* FeCoMn2 intermetallic in F-43m: GGA-PBEsol electronic density of states near the Fermi level (within about 0.2 eV) 1.068 states/eV per atom, Fermi velocity averaged over the Fermi surface 1.659 10⁵ m/s, spin polarization P close to the Fermi level 65.37 %, max. atomic spin moment m_s 2.659 μ_B
* (110) pyrite IrO2 surface, thickness t = 6.9 Å: r²SCAN electronic density of states near the Fermi level (within about 0.2 eV) 0.600 states/eV per atom
* HfWO4 in Cmmm, (010) surface, 6.9 Å film: GGA-PBE electronic density of states near the Fermi level (within about 0.2 eV) 0.729 states/eV per atom
* Pt2CuAl6 intermetallic in I4/mmm, (100) surface plane, thickness t = 8.3 Å: r²SCAN electronic density of states near the Fermi level (within about 0.2 eV) 0.421 states/eV per atom
* LuY in R-3m, (10-10) surface, 7.0 Å film: GGA-PBEsol electronic density of states near the Fermi level (within about 0.2 eV) 1.983 states/eV per atom
* Zr3Ga2 intermetallic in P4/mbm, (100) surface plane, thickness t = 10.9 Å: GGA-PBE electronic density of states near the Fermi level (within about 0.2 eV) 1.281 states/eV per atom
* (10-10) δ′-NbN surface, thickness t = 7.6 Å: GGA-PBE electronic density of states near the Fermi level (within about 0.2 eV) 0.440 states/eV per atom
* (010) ordered Hf0.5Ti0.5N surface in Pmmn, thickness t = 8.8 Å: GGA-PBEsol electronic density of states near the Fermi level (within about 0.2 eV) 0.438 states/eV per atom
* Bi2Te3-type In2Te3 in R-3m, two-dimensional structure, 1L: r2SCAN+D3(BJ) electronic density of states near the Fermi level (within about 0.2 eV) 0.321 states/eV per atom
* (0001) dhcp Co surface in P6_3/mmc, thickness t = 6.0 Å: GGA-PBE electronic density of states near the Fermi level (within about 0.2 eV) 1.138 states/eV per atom, spin polarization P close to the Fermi level -72.88 %, max. atomic spin moment m_s 1.710 μ_B
* (110) β-LiPb surface in Pm-3m, thickness t = 12.4 Å: GGA-PBE electronic density of states near the Fermi level (within about 0.2 eV) 0.356 states/eV per atom
* rutile VO2 in P42/mnm, (001) surface, 7.1 Å film: RPBE electronic density of states near the Fermi level (within about 0.2 eV) 0.441 states/eV per atom, spin polarization P close to the Fermi level 97.72 %, max. atomic spin moment m_s 1.014 μ_B